DFT-HSE06 run on Sm4(HO2)(SeO4)4(OH)3·4H2O (space group P1) (remark: 4f levels left out) finished: calculated band gap = 4.57 eV
DFT-HSE06 run on MgZn5Ga3Sb3N12 (space group Pc) finished: calculated band gap = 2.17 eV
DFT-HSE06 run on TaO(AsO4) (space group Cmc21) finished: calculated band gap = 5.16 eV
DFT-HSE06 run on Ag4TeSe5 (space group I4/m) finished: calculated band gap = 0.00 eV
DFT-HSE06 run on W7Sb8Se14 (space group P3) finished: calculated band gap = 0.89 eV
DFT-HSE06 run on SrLa2ZnO5 (space group I4/mcm) finished: calculated band gap = 4.79 eV
DFT-HSE06 run on Cs3BaSrBiO6 (space group C2) finished: calculated band gap = 2.93 eV
DFT-HSE06 run on TaSe2Br2 (space group C2/m) finished: calculated band gap = 1.51 eV
DFT-HSE06 run on aluminum iodide (space group P21/c) finished: calculated band gap = 3.99 eV
DFT-HSE06 run on Zn3InAl5Se12 (space group C2) finished: calculated band gap = 2.53 eV
DFT-HSE06 run on gallium arsenate (space group I41md) finished: calculated band gap = 2.38 eV
DFT-HSE06 run on BeHf4Zr2Cl12 (space group P-1) finished: calculated band gap = 1.55 eV
r²SCAN+rVV10 run on In6As2Se5S (space group Pm) finished: calculated band gap = 0.00 eV
r²SCAN+rVV10 run on rubidium lead trichloride (space group Pnma) finished: calculated band gap = 2.99 eV
DFT-HSE06 run on silicon carbide (space group Pnma) finished: calculated band gap = 3.34 eV; vs experiment: SiC (phase not stated): band gap 2.86 eV (single crystal, 300 K, optical absorption)
DFT-HSE06 run on thorium molybdate (space group P4/nnc) finished: calculated band gap = 5.24 eV